B1 yttrium phosphide, S_P, site fraction 1/16 by WC → DOS within ~0.4 eV of E_F 0.128 states/eV per atom
titanium vanadium antimonide Ti₁₀VSb₅ in C2, no. 5, neutral vanadium-on-Sb antisite (next to 10 Ti), 32 atoms/cell by N12 → DOS within ~0.4 eV of E_F 1.136 states/eV per atom
V₂Mo₂S₇Se in P1, no. 1, Sb_S (site 1 of 7), site fraction 1/14 by rev-vdW-DF2 → DOS within ~0.4 eV of E_F 0.546 states/eV per atom
Ca4MgSn3 in C2/c, neutral N interstitial, 32-atom cell by HSE03 → DOS within ~0.4 eV of E_F 0.509 states/eV per atom
A15 Mo3Si in Pm-3n, Cd substituting for Si, 12.5% Cd by DFT (r2SCAN) → DOS within ~0.4 eV of E_F 0.466 states/eV per atom
Au₄AgCu₂Sn₅ intermetallic in P3m1, no. 156, neutral V_Au (site 2 of 4), 36 atoms/cell by hybrid DFT (HSE06) → DOS within ~0.4 eV of E_F 0.330 states/eV per atom
Co₃RuGe₃Si in R3, no. 146 by DFT-PBEsol → DOS within ~0.4 eV of E_F 0.616 states/eV per atom, DOS spin polarization near E_F -21.16 %, highest spin magnetic moment among all atomic sites 0.291 μB
NiAu₂Zn intermetallic in P4/mmm, no. 123, neutral Nᵢ, 32 atoms/cell by DFT (r2SCAN) → DOS within ~0.4 eV of E_F 0.401 states/eV per atom